First-principles data

rocksalt ScSe (space group Fm-3m), point defect B_{Se}, 1-in-16 replacement | r2SCAN (remark: doubtful) | substitution energy: 1.31 eV
TaWMo2N4 (space group C2), neutral Ta-on-Mo antisite (site 2 of 2), 24-atom cell, from the pure elements | r2SCAN+SOC (remark: doubtful: it includes the strain energy of another functional's geometry) | ΔE_f: -1.92 eV